Q: What does PBEsol give for an isolated sheet of ordered ZrTe₀.₅Se₁.₅ (remark: doubtful: the cell and its end members may not have kept one structure)?
A: The E_mix (reference: ZrTe₂ and ZrSe₂ sheets of the same type) is 6.219 meV atom⁻¹.

Task: estimate the PBEsol result for a sheet of ZrTeSe (remark: doubtful: the cell and its end members may not have kept one structure).
Answer: E_mix (reference: ZrTe₂ and ZrSe₂ sheets of the same type) 5.117 meV atom⁻¹